Calculated properties

gas-phase reaction Ru(MeCp)2 → Ru(cyclo[C(CH2)CHCHCHCH])(MeCp) + H by ωB97M-V//PBE0-D3(BJ) (remark: not checked against measurements) -> reaction enthalpy at 298 K 387.2 kJ/mol
β-Ga2O3 [C2/m], Ti on Ga's site, in its lowest form at each charge by HSE06 hybrid DFT (remark: not checked against measurements) -> relaxation volume (charge +1, Fermi level at the valence band top) 1.0 Å³, relaxation volume (charge +1, Fermi level at the conduction band bottom) 8.4 Å³, slope of the formation energy with tensile biaxial strain in the (001) plane (charge +1, Fermi level at the valence band top) -8 meV/%, slope of the formation energy with tensile strain under uniaxial stress along [100] (charge +1, Fermi level at the valence band top) 4 meV/%
alpha-quartz SiO2 [P3221], carbon replacing silicon, charge 0, C2 symmetry, local vibrational mode: the 2nd highest of 6, in a phonon gap by r2SCAN meta-GGA (remark: its lab check passed, but had no case like this) -> harmonic wavenumber 1008 cm-1, harmonic wavenumber (¹³C in place of ¹²C at the defect's C) 996 cm-1
o-ZrRuP, geometry optimized at the r²SCAN level, axis convention b < a < c by r2SCAN meta-GGA -> ballistic conductance per area (across the (111) plane) 0.424 ×10¹⁵ S/m²
amorphous In-Ga-Zn oxide (In:Ga:Zn = 3:2:1), In atom (neighbours O at 2.10, 2.11, 2.12, 2.14 and 2.23 Å; nearest metal Ga at 3.05 Å; 2.47 Å from the defect) at interstitial H (charge 0; as H on metal; nearest metals Ga at 1.9 Å, In at 2.4 Å, In at 2.5 Å, In at 2.6 Å and Ga at 2.9 Å) by r2SCAN meta-GGA (remark: a learned potential made the glass; this form is never the stable one in HSE06) -> net s spin on the atom (in its PAW sphere) -0.005 electrons, net p spin on the atom (in its PAW sphere) -0.004 electrons, net d spin on the atom (in its PAW sphere) 0.001 electrons
N on O's site in amorphous Ga-Zn oxide (Ga:Zn = 5:1), at an O site originally bonded to Ga at 1.81 Å, Ga at 1.84 Å, Zn at 2.08 Å, Fermi level at the conduction band minimum, against ½N2 and ½O2 by HISS (remark: a learned potential made the glass; not checked against measurements, and a related check on crystals missed; a single hole may be bound too weakly; one site in one model) -> formation energy (charge 0) 4.78 eV
β-Si3N4 [P63/m], Al on Si's site next to interstitial O, charge +1, spin 1, about C1 symmetry, nucleus: Si with 4 N at 1.72 to 1.74 Å, 3.49 Å from the atom with the most spin by DD-PBE0 on HSE06 geometries -> net spin on the atom (in its Voronoi cell) 0.005 electrons
Ni3Sn [Pmmn], in the setting with a < b by r2SCAN meta-GGA (remark: not checked against measurements) -> share of the Fermi surface area (open sheets) 100 %
C [Fd-3m], Zn on C's site, charge -2, atom: C with 3 C at 1.49 Å and 1 Zn at 1.79 Å, 1.8 Å from the defect by PBEsol ΔSCF on r²SCAN geometries (remark: such values missed their lab check) -> core-level C 1s binding-energy shift (relative to the perfect crystal) -4.10 eV
an isolated pair of neutral Mg and Zn atoms, lowest electronic state found, relative to the separate atoms by scalar-relativistic Hartree-Fock (remark: not checked against measurements) -> interaction energy (1.8 Å apart) 4.779 eV, interaction energy (2 Å apart) 3.050 eV, interaction energy (2.2 Å apart) 1.833 eV, interaction energy (2.4 Å apart) 1.113 eV, interaction energy (2.6 Å apart) 0.703 eV, interaction energy (2.8 Å apart) 0.467 eV
an O vacancy near the interface of SiO2 on Si0.75Ge0.25(110) strained to Si, 0.6 Å into the amorphous SiO2 from interface 2, at a site bonded to 2 Si by TASK (remark: one site in one model; not converged with the cell's size; the same calculation in HSE06 missed its lab check) -> effective correlation energy U (charge +1) -2.59 eV
[Ag(CN)4]3- (solvent: water), tetrahedral, singlet, ligand bound by 4 C; ligand, in any protonation state: cyanide by B3LYP-D4/C-PCM with 12 explicit outer waters -> mean bond length from Ag to the ligand's C 2.244 Å, number of hydrogen bonds donated to the outer waters 0.00, number of hydrogen bonds accepted from the outer waters 10
alpha-PbO2-type polymorph of TiO2 with 1 lanthanum and 1 tantalum co-substituted for titanium in every 16 formula units, energetically preferred among sampled configurations, mechanically free by HSE06 on r²SCAN+rVV10 geometries (remark: the same calculation in r2SCAN+rVV10 missed its lab check; the rutile cell is partly reconstructed; the rutile cell can't hold a distortion that may lower it; the α-PbO2-type cell is partly reconstructed; these methods wrongly put other TiO2 phases below rutile; the α-PbO2-type cell's phonons weren't tested) -> energy relative to the rutile phase -49.2 meV per formula unit
Si–H bond-breaking reaction of Si(SiH3)3–H, a cluster model for Si, with F⁻(aq), 3 additional explicit water molecules, 1 M etchant, direct pathway without adduct formation by r²SCAN-D4/SMD//B3LYP-D4 (remark: this method missed its lab check) -> Gibbs energy of the reactant complex relative to the separated reactants (25 °C) 32.6 kJ/mol, Gibbs energy of the transition state relative to the separated reactants (Si-F forms, Si-H breaks and H transfer, 25 °C) 122.6 kJ/mol, Gibbs energy of the product complex relative to the separated reactants (25 °C) 9.2 kJ/mol
fcc Ag, vanadium at a substitutional site by r2SCAN meta-GGA -> local moment on the solute 2.9 μB, change in the total moment from the defect 3.6 μB
LaRuSi2 [P21/m], geometry optimized at the r²SCAN level, axis convention b < a < c by PBEsol + Boltzmann transport with a constant mean free path (remark: the same calculation in r2SCAN missed its lab check; a component's sign depends on the scattering that is assumed) -> ordinary weak-field Hall coefficient at 295 K (negative if electron-like) (averaged over directions) 1.70 ×10⁻¹⁰ m³/C
polar o-phase (Pca21) ZrO2 (111) film with 10 layers of metal ions and vacuum on both sides, spontaneous polarization along c, positive termination gains 1 F⁻ and negative termination has 1 O swapped for F, both per 46 Å² by r²SCAN+rVV10 (remark: not checked against measurements) -> effective coordination number in cation layer 1 (counted from the polarization's positive face) 5.9, effective coordination number in cation layer 2 (counted from the polarization's positive face) 6.7, effective coordination number in cation layer 3 (counted from the polarization's positive face) 6.8, effective coordination number in cation layer 4 (counted from the polarization's positive face) 6.8, effective coordination number in cation layer 5 (counted from the polarization's positive face) 6.8, effective coordination number in cation layer 6 (counted from the polarization's positive face) 6.8
In-Ga-O in the amorphous phase (In:Ga at. ratio 1:1), O atom (bonded to 1 In and 2 Ga; 3.10 Å from the defect) at an O vacancy holding two H (charge 0; as two H on metals; the missing O was bonded to 1 In and 2 Ga; nearest metals Ga at 1.8 Å, In at 2.1 Å, Ga at 2.9 Å, Ga at 3.0 Å and Ga at 3.3 Å) by LAK on r²SCAN geometries (remark: such values missed their lab check; a learned potential made the glass; includes a lasting rearrangement of the glass) -> quadrupole coupling C_Q of ¹⁷O 5.29 MHz
pristine surface of amorphous InGaZnO4, Al atom (in C2H6Al; bonded to 2 C, and to 2 O of the surface) of reacted AlMe3 (split into C2H6Al (on O and Zn) and CH3 (on In)), adsorbate coverage of 0.86 per nm² by PBEsol ΔSCF on r²SCAN+rVV10 geometries (remark: its lab check passed, but had no case like this; one small patch, and a learned potential made the glass; its calibration, in a metal, may not carry over; other products may be lower) -> core-level Al 2p3/2 binding energy (from the vacuum level of the adsorbate-free surface, calibrated to one measured line) 79.17 eV
reaction Ru(acac)2(CO)2* → Ru(CH3C(O)CHC(CH2)O)(acac)(CO)2* + H* on Ru(0001) precovered with 15.7 Si per nm², 1.59 nm² cell, acac: acetylacetonate by RPBE//rev-vdW-DF2 (remark: the search may have missed a lower arrangement of the layer; the barrier may be too low, as DFT didn't follow the whole path; the reactant is unbound in this method, so this means little) -> activation barrier from the adsorbed reactant 0.99 eV
HfO2/SiO2 on Si0.75Ge0.25(001) strained to Si, model's 4 Si atoms bonded to three Ge and one Si in the Si0.75Ge0.25 in a stack by PBEsol on HSE06 geometries (remark: atoms' shifts narrowly missed their lab check; one small model of the interface; the alloy is an ordered stand-in; the frozen core made Si's shifts 12% too large in test molecules) -> mean initial-state Si 2p binding-energy shift (relative to the mean line inside the Si0.75Ge0.25) -0.01 eV, lowest initial-state Si 2p binding-energy shift (relative to the mean line inside the Si0.75Ge0.25) -0.03 eV, highest initial-state Si 2p binding-energy shift (relative to the mean line inside the Si0.75Ge0.25) 0.00 eV
P substituting for Si at the coincidence interface of C54 TiSi2(001) with Si-terminated 3C-SiC(111), one solute atom per 0.59 nm², matched at 3:7 surface cells, rotated by 10.7°, SiC strained by 1.6% and 1%, with a the shortest axis and c the longest by r2SCAN meta-GGA (remark: not checked against measurements; an idealized interface, with no sites tried inside the SiC) -> free-surface segregation energy from a substitutional site in bulk TiSi2 (negative if bound) (solute on the TiSi2 fracture surface) -0.64 eV
reaction SiH2FCl(g) + e⁻ → SiH2F⁺(g) + Cl⁻(g) + e⁻ by B2GP-PLYP-D3(BJ)//ωB97X-D3(BJ) (remark: not checked against measurements) -> thermochemical threshold energy at 0 K 9.34 eV
Mo(CH3NCH2)* → Mo* + CH3NCH2* on the Mo(111) surface by optB88-vdW//rev-vdW-DF2 (remark: this method puts whole depositions too far uphill) -> reaction energy (each species adsorbed separately) -0.06 eV
α-AlF3(01-12) at its fivefold site, reaction Al(HCOO)2* + F* → Al vacancy + AlF(HCOO)2(g) at a top Al atom (originally bonded to 5 F), 1.92 nm² cell by HSE06-D3(BJ)//r²SCAN+rVV10 (remark: not checked against measurements; a state may be metastable) -> desorption energy of the etch product 5.81 eV
amorphous In-Ga-Zn oxide (In:Ga:Zn = 4:1:1), 16 O atoms (those within 4 Å of the defect) at an O vacancy holding two H (charge 0; as two H on metals; the missing O was bonded to 2 In, 1 Ga and 1 Zn; nearest metals Ga at 2.0 Å, In at 2.4 Å, Zn at 2.4 Å, In at 2.5 Å and In at 3.2 Å) by r2SCAN meta-GGA (remark: not checked against measurements; a learned potential made the glass) -> mean initial-state O 1s binding-energy shift (relative to the same atoms without the defect) 0.05 eV
perovskite SrTiO3 with 4 Y for Sr and 4 Al for Ti in 8 formula units, one quasi-random cell, stress-free, space group P1, pseudocubic axes a ≤ b ≤ c by PBEsol on r²SCAN+rVV10 geometries (remark: not checked against measurements) -> mean Born effective charge of Ti along a 6.08 e, mean Born effective charge of Ti along b 6.04 e, mean Born effective charge of Ti along c 5.74 e, mean Born effective charge of Al along a 3.36 e, mean Born effective charge of Al along b 3.40 e, mean Born effective charge of Al along c 3.39 e
clean (110) facet of W, reaction HfCp(NMe2)3 → Hf(NMe2)3* + C5H5* (HfCp(NMe2)3 = (cyclopentadienyl)tris(dimethylamido)hafnium), A = 1.13 nm², P = 10 Pa by transition-state theory on optB88-vdW//r²SCAN+rVV10 (remark: r2SCAN+rVV10 missed its lab check on sticking probabilities; a higher saddle may lie on the way; crowded by its periodic images; the adsorbed molecule has a nearly broken bond; the saddle may be that of another motion; with estimated vibrations) -> log10 of the rate constant of the reaction from the adsorbed state in s⁻¹ (250 °C) -0.1
reaction Ir(MeCp)(cod)(g) + 7 N2H4(g) → Ir(s) + 14 HCN(g) + 33/2 H2(g), cod: 1,5-cyclooctadiene by r²SCAN+rVV10//rev-vdW-DF2 (remark: this method missed its lab check, putting depositions too far uphill) -> electronic reaction energy 19.26 eV, reaction free energy with each gas at 1 bar (200 °C) -0.61 eV, reaction free energy with each gas at 1 bar (300 °C) -3.80 eV, reaction free energy with each gas at 1 bar (400 °C) -7.04 eV
interstitial O in amorphous In-Ga-O with an In/Ga atomic ratio of 2/1, at a site where it rests at charge 0 as a peroxide ion, with O bonded to Ga at 2.14 Å, In at 2.24 Å, In at 2.44 Å, and O bonded to Ga at 2.05 Å, In at 2.23 Å, In at 2.40 Å, In at 2.63 Å by HSE06 hybrid DFT (remark: a learned potential made the glass; not checked against measurements, and a related check on crystals missed; a single hole may be bound too weakly; one site in one model) -> transition level below conduction band (0/-1) 0.92 eV, transition level below conduction band (-1/-2) 1.49 eV, transition level above valence band (0/-1) 1.59 eV, transition level above valence band (-1/-2) 1.03 eV
gaseous HfClBr2, name: dibromochlorohafnium by ωB97X-D3(BJ) -> zero-point energy 0.068 eV
Br-covered Cu(111) at a coverage of 4.6 Br atoms/nm², starting from the clean surface, removal of one surface atom as CuBr(g), cell area 0.66 nm² by RPBE//r²SCAN+rVV10 (remark: not checked against measurements; an upper bound) -> removal energy (at the easiest site found, with any ligands taken from the surface) 2.89 eV